Simulation summary

1. LaTaO4 in P-4m2: hybrid DFT (HSE06) calculated direct band gap 4.181 eV